(11-20) V4ZnC2S surface (P-6m2), 6.0 Å thick / PET-MAD-S 1.6 (machine-learned potential) / surface energy 2.21 J/m²
Ti2PtCuAl2 (P-6m2), (11-20) surface, 4.3 Å film / MS-B86bl (remark: doubtful: it includes the strain energy of another functional's geometry) / surface energy 1.82 J/m²
(001) Ir2Ni surface (Pnma), 11.8 Å thick / DFT (r2SCAN) / surface energy 2.61 J/m²
Cu3In (I4/mmm), (100) surface, 7.6 Å film / r2SCAN+SOC (remark: doubtful: it includes the strain energy of another functional's geometry) / surface energy 1.28 J/m²
(11-20) Li2BaSrSb2 surface (P-3m1), 4.8 Å thick / r2SCAN+D3(BJ)-ATM / surface energy 0.69 J/m²
(110) CaCl2-type PtO2 surface, 9.5 Å thick / SevenNet-l3i5 (machine-learned potential) / surface energy 1.04 J/m²
(100) Sc3NiC4 surface (Immm), 5.1 Å thick / r2SCAN+rVV10 / surface energy 2.57 J/m²
(010) In2ZrTe3 surface (C2/m), 6.4 Å thick / DFT (PBEsol) / surface energy 0.64 J/m²
(110) Sn5Te6 surface (C2/m), 6.2 Å thick / r2SCAN+D3(BJ)-ATM / surface energy 0.28 J/m²
(10-10) Zr3Co2PtAl3 surface (P-62m), 6.0 Å thick / MACE-MPA-0 (machine-learned potential) / surface energy 2.00 J/m²
(001) NaCrF6 surface (Fm-3m), 12.2 Å thick / DFT (LDA) (remark: doubtful: it includes the strain energy of another functional's geometry) / surface energy 0.14 J/m²
(100) CaAlSi surface (I4_1md), 8.4 Å thick / BEEF-vdW (remark: doubtful: it includes the strain energy of another functional's geometry) / surface energy 0.96 J/m²
(100) Ca2MgNi2 surface (Immm), 10.3 Å thick / OFR2 (remark: doubtful: it includes the strain energy of another functional's geometry) / surface energy 1.00 J/m²
Y3NiAl3Ge2 (P-62m), (10-10) surface, 11.9 Å film / hybrid DFT (HSE06) (remark: doubtful: it includes the strain energy of another functional's geometry) / surface energy 1.13 J/m²
(010) TlFeBr3 surface (Pnma), 3.8 Å thick / DFT (PBEsol) / surface energy 0.04 J/m²
YCoAl2 (Cmcm), (001) surface, 7.0 Å film / SOGGA (remark: doubtful: it includes the strain energy of another functional's geometry) / surface energy 1.84 J/m²
(101) HgGa2Po4 surface (I-42m), 16.5 Å thick / r2SCAN+SOC (remark: doubtful: it includes the strain energy of another functional's geometry) / surface energy 0.30 J/m²
(11-20) GaSb surface (R-3m), 8.7 Å thick / r2SCAN+SOC (remark: doubtful: it includes the strain energy of another functional's geometry) / surface energy 0.59 J/m²
(10-10) GdLa2O3 surface (P-3m1), 12.2 Å thick / hybrid DFT (HSE06) (remark: doubtful: it includes the strain energy of another functional's geometry) / surface energy 0.99 J/m²
(010) Ag3BrI2 surface (Imm2), 13.5 Å thick / DFT (r2SCAN) / surface energy 0.10 J/m²
(101) Zr4CoGa surface (P4/mcc), 8.3 Å thick / HSE12s (remark: doubtful: it includes the strain energy of another functional's geometry) / surface energy 1.77 J/m²
(110) RhCo surface (I4_1/amd), 9.0 Å thick / DFT (LDA) (remark: doubtful: it includes the strain energy of another functional's geometry) / surface energy 2.85 J/m²
(100) HfCo4As2 surface (P4_2/mnm), 3.5 Å thick / DFT (r2SCAN) (remark: doubtful) / surface energy 1.67 J/m²
(010) Pb5S2SeTe2 surface (C2/m), 4.4 Å thick / DFT (LDA) (remark: doubtful: it includes the strain energy of another functional's geometry) / surface energy 0.39 J/m²